DFT (LDA) gives tetragonal ferrous oxide (FeO) [I-4m2, No. 119] a formation energy per atom of -1.06 eV per atom. As measured, FeO (Fm-3m) has a formation enthalpy of -272 kJ/mol.

revPBE predicts that MoSi2-type Au₂Al [I4/mmm, No. 139] (-1% [001] uniaxial strain) has a calculated energy gap of 0.00 eV. As measured, unstrained Au2Al (phase not stated) has a band gap of 0 eV (metallic, no gap).

CHGNet 0.3.0 (machine-learned potential) gives trigonal PtHgIn [P3m1, No. 156] (-2.4% biaxial strain parallel to (0001)) a strain energy of 3.165 meV/atom and an average in-plane stress (tensile positive) of -0.942 GPa.

DFT-r2SCAN gives TaNbP2 [Pmm2] (Pmm2 order with 25% unlike pairs) a density of states within about 0.4 eV of the Fermi energy of 0.189 states/eV per atom.

DFT-r2SCAN gives Li3La [Pm-3m] (remark: doubtful) a mean atomic volume of 27.7 Å³/atom.

DFT-PBEsol predicts that monoclinic cesium bisulfate (-0.8% [100] uniaxial strain) has a strain energy of 0.095 meV/atom and a uniaxial stress (tension positive) of -0.161 GPa.

DFT (LDA) predicts that NiBr2 [R-3m] (+2.4% biaxial strain in the (0001) plane) has a net magnetic moment μ of 0.67 μ_B/atom.

PBE+SOC predicts that monoclinic SnGeS₂ [P2₁/m, No. 11] (remark: doubtful) has a conduction-band effective mass of 0.22 m₀.